Compound; Case; Functional; Remark; E_a from the adsorbed state [eV]; Apparent activation energy relative to the separated reactants [eV]
dimerized Si(100)-(2×1) surface saturated with one H atom per dimer atom; reaction Si-H* + SiH3Cl → Si-Cl* + SiH4, 1.18 nm² of surface per supercell; HSE06-D3(BJ)//r2SCAN+rVV10; r2SCAN+rVV10 missed its lab check on barriers; 1.72; 1.33